Calculated properties

At the DFT (PBEsol) level, a film with its surfaces parallel to the (110) planes of Fe₃Al (about 8 Å thick, with Ru for the outermost Fe) shows an average DOS within approximately ±0.2 eV of the Fermi level of 1.071 states/eV per atom, a degree of spin polarisation around EF of -11.57 % and a largest local spin magnetic moment μ_spin of 2.322 μB.
According to DFT (PBEsol), the (0001) surface of Ni3Sn (P63/mmc) (4.2 Å film) has an average DOS within approximately ±0.2 eV of the Fermi level of 1.419 states/eV per atom.